Within r²SCAN with half a core hole, an O atom (of a hydroxyl; neighbours Zn at 2.01 Å (which has 6 O), In at 2.18 Å (5 O), In at 2.36 Å (6 O); H at 0.967 Å; 0.97 Å from the defect) at interstitial H (charge +1; as a hydroxyl; nearest metals Zn at 2.4 Å, In at 2.5 Å, Ga at 2.6 Å, Ga at 2.9 Å and In at 2.9 Å) in a-In–Ga–Zn–O with cation ratio In:Ga:Zn = 3:1:2 (1 eV broadening, energy scale calibrated to ZnO's measured peak) (remark: not checked against measurements; a learned potential made the glass; includes a lasting rearrangement of the glass) is found to have an O K-edge XAS peak cross-section (1st of 2 peaks) of 0.80 Mb and an O K-edge XAS intensity at the top of peak 2 of 2 (as a cross section) of 1.17 Mb.